Computed values

When Al5P2Sb3 (I-4m2, tetragonal) is calculated with PET-MAD-S 1.6 (machine-learned potential), the stiffness matrix element C44 is 45.38 GPa, the Hill-averaged Poisson ratio is 0.261, the empirical-model Hv is 5.178 GPa, the longitudinal wave speed c_L in a polycrystal is 5.392 km s⁻¹, the polycrystalline shear wave velocity is 3.069 km s⁻¹ and the Debye temperature (elastic) is 344.4 K.

When In2SbBi (P-4m2) is calculated with PET-OMAD-S (machine-learned potential), the stiffness matrix element C44 is 23.50 GPa, the Hill-averaged Poisson ratio is 0.293, the longitudinal wave speed c_L in a polycrystal is 3.044 km s⁻¹, the polycrystalline shear wave velocity is 1.647 km s⁻¹ and the Debye temperature (elastic) is 165.4 K.

When RuMoNb2 (Fm-3m, cubic) is calculated with PBEsol, the stiffness matrix element C44 is 86.15 GPa, the Hill-averaged Poisson ratio is 0.308, the longitudinal wave speed c_L in a polycrystal is 6.273 km s⁻¹, the polycrystalline shear wave velocity is 3.305 km s⁻¹ and the Debye temperature (elastic) is 438.2 K.

We ran PBEsol on In5AuS4Se4 (P-42m, tetragonal) and found that its stiffness matrix element C44 is 18.29 GPa, its Hill-averaged Poisson ratio is 0.304, its longitudinal wave speed c_L in a polycrystal is 2.999 km s⁻¹, its polycrystalline shear wave velocity is 1.590 km s⁻¹ and its Debye temperature (elastic) is 178.1 K.

We ran PET-OMAD-S+D3(BJ) (machine-learned potential) on Bi2Au3Rb2Cs (R-3m, rhombohedral) and found that its stiffness matrix element C44 is 12.47 GPa, its Hill-averaged Poisson ratio is 0.315, its longitudinal wave speed c_L in a polycrystal is 2.177 km s⁻¹, its polycrystalline shear wave velocity is 1.132 km s⁻¹ and its Debye temperature (elastic) is 120.7 K.

We ran HSE06 on CuIrW2 (I4/mmm, tetragonal) and found that its stiffness matrix element C44 is 140.4 GPa.

We ran r²SCAN on In4PAs2Sb (P-42m, tetragonal) and found that its stiffness matrix element C44 is 35.29 GPa, its Hill-averaged Poisson ratio is 0.287, its empirical-model Hv is 4.070 GPa, its longitudinal wave speed c_L in a polycrystal is 4.096 km s⁻¹, its polycrystalline shear wave velocity is 2.238 km s⁻¹ and its Debye temperature (elastic) is 240.8 K.

When WZn3N4 (I-42m, tetragonal) is calculated with PET-OMat-S (machine-learned potential), the stiffness matrix element C44 is 81.37 GPa, the Hill-averaged Poisson ratio is 0.304, the longitudinal wave speed c_L in a polycrystal is 5.528 km s⁻¹, the polycrystalline shear wave velocity is 2.933 km s⁻¹ and the Debye temperature (elastic) is 419.8 K.

We ran PET-MAD-S 1.6 (machine-learned potential) on LiRbTeI6 (P312, trigonal) and found that its stiffness matrix element C44 is 6.93 GPa, its Hill-averaged Poisson ratio is 0.238, its longitudinal wave speed c_L in a polycrystal is 2.246 km s⁻¹, its polycrystalline shear wave velocity is 1.317 km s⁻¹ and its Debye temperature (elastic) is 120.5 K.

When MgEu4Ba (P4/mmm, tetragonal) is calculated with PET-OMat-S (machine-learned potential), the stiffness matrix element C44 is 12.75 GPa, the Hill-averaged Poisson ratio is 0.210, the longitudinal wave speed c_L in a polycrystal is 2.127 km s⁻¹, the polycrystalline shear wave velocity is 1.288 km s⁻¹ and the Debye temperature (elastic) is 120.7 K.

When GaAgV2 (P4/mmm, tetragonal) is calculated with MACE-MPA-0 (machine-learned potential), the stiffness matrix element C44 is 91.93 GPa and the Hill-averaged Poisson ratio is 0.377.

When Zn3Mg2STe4 (R3m, rhombohedral) is calculated with PET-OMAD-S+D3(BJ) (machine-learned potential), the stiffness matrix element C44 is 12.62 GPa, the Hill-averaged Poisson ratio is 0.344, the longitudinal wave speed c_L in a polycrystal is 3.843 km s⁻¹, the polycrystalline shear wave velocity is 1.876 km s⁻¹ and the Debye temperature (elastic) is 209.1 K.

We ran PBEsol on AlCoIrSc (F-43m, cubic) and found that its stiffness matrix element C44 is 105.3 GPa, its Hill-averaged Poisson ratio is 0.269, its longitudinal wave speed c_L in a polycrystal is 5.749 km s⁻¹, its polycrystalline shear wave velocity is 3.230 km s⁻¹ and its Debye temperature (elastic) is 445.2 K.

When Ti2N (P-3m1) is calculated with MACE-MPA-0 (machine-learned potential) (remark: doubtful: the cell is unstable against strain in DFT), the stiffness matrix element C44 is 30.79 GPa, the Hill-averaged Poisson ratio is 0.331, the longitudinal wave speed c_L in a polycrystal is 7.312 km s⁻¹, the polycrystalline shear wave velocity is 3.678 km s⁻¹ and the Debye temperature (elastic) is 530.4 K.

We ran PET-MAD-S 1.6 (machine-learned potential) on Zn2Ir (P-62m, hexagonal) and found that its stiffness matrix element C44 is 17.62 GPa, its Hill-averaged Poisson ratio is 0.407, its longitudinal wave speed c_L in a polycrystal is 3.892 km s⁻¹, its polycrystalline shear wave velocity is 1.544 km s⁻¹ and its Debye temperature (elastic) is 214.2 K.

When TiNiIn5 (P4/mmm) is calculated with PET-OMat-S (machine-learned potential), the stiffness matrix element C44 is 17.91 GPa, the Hill-averaged Poisson ratio is 0.359, the longitudinal wave speed c_L in a polycrystal is 3.582 km s⁻¹, the polycrystalline shear wave velocity is 1.682 km s⁻¹ and the Debye temperature (elastic) is 204.2 K.